Computed values

## CdI2-type magnesium iodide, +2% equibiaxial strain in (0001)
PBE+D3(BJ) results
calculated minimum direct band gap: 3.458 eV

## TaPtS4, 2D form, isotropic in-plane strain of +3%
DFT (PBE) results
DOS near E_F (about ±0.2 eV): 0.543 states/eV per atom
mean in-plane 2D stress (positive = tensile): 2.316 N/m